Simulation summary

tetragonal BaAgTeF in P4/nmm, #129; a search for surface states (r2SCAN+rVV10); theoretical extension of empty surface states into the gap from the conduction band edge: 0.00 eV; theoretical energy by which filled surface states extend into the bandgap: 0.32 eV; theoretical total extent of surface states into the band gap: 0.32 eV
Sb3AsS6 in Pmc21, Cl on S's site; derived from HSE06, and from the study of a defect (r2SCAN+rVV10, against HSE06's band edges); formation energy of the ionized donor at the CBM: 0.57 eV
scheelite HoVO4; DFT (r2SCAN); shear modulus: 67 GPa; E: 177 GPa
triclinic Ba3Sb2S7 in P1, #1; r2SCAN+rVV10; shear modulus: 12 GPa; E: 31 GPa